Compound  Symmetry  Case  Functional  Remark  Energy relative to its best terrace site [eV]
Pt  Fm-3m  adsorbed atomic O on the (111) surface, unreconstructed, with the B step (close-packed, with a triangular microfacet), on the vicinal (332) surface with terraces 12.8 Å wide, one O per 8.3 Å of step, with O at the step, bonded to 2 Pt of the step's edge  RPBE on rescaled PBEsol geometries  not checked against measurements  -0.17
silver (Ag)  Fm-3m  S adatom on the (111) surface, S adsorbed at the close-packed B step (triangular microfacet), coordinated to 1 Ag at its base, 2 at its upper edge and 2 in the terrace, one adsorbate every 8.6 Å along the step, unreconstructed stepped (332) with 13.2 Å wide terraces  RPBE on rescaled PBEsol geometries  not checked against measurements  -0.09